crystal; space group; system; method; result
orthorhombic Mg4La2PtAg; Amm2; (110) surface, 7.8 Å film; HSEsol; workfunction 3.48 eV
orthorhombic La5FeAg2; Pbam; (010) surface, 12.2 Å film; HISS+SOC; density of states within about 0.2 eV of the Fermi energy 0.727 states/eV per atom